{"formula": "methylated amorphous SiO2 (a model of SiOCH), with 2.8 Si-CH3 and 1.4 OH per nm²", "case": "reaction O-H* + Ru(tmm)(CO)3 → O-Ru(CO)3(tmm·H)* (Ru(tmm)(CO)3 = tricarbonyl(trimethylenemethane)ruthenium) at a full inhibitor layer of methanesulfonic acid (bound by MeSO3H + OH* → CH3SO3* + H2O; 0.7 per nm²), 1.45 nm² cell", "xc": "r2SCAN+rVV10", "remark": "one patch of a glass that a learned potential made; the slab may have a lower form", "dTS(H–C), reacting atoms [Å]": 1.55, "dTS(Ru–O), reacting atoms [Å]": 2.39, "dTS(O–H), reacting atoms [Å]": 1.13, "dTS(Ru–C), reacting atoms [Å]": 3.25}